Computed values

We ran r2SCAN+U on K2TiO3 [No. 63] and found that its bulk elastic modulus is 61 GPa. We ran r2SCAN+D4 on ZrSe5 [No. 63] and found that its bulk elastic modulus is 28 GPa.